Formula, Space group, Functional, Bulk resistivity at room temperature [μΩ-cm]
Ca4Cu, "C2/m, monoclinic", DFT (r2SCAN), 21.9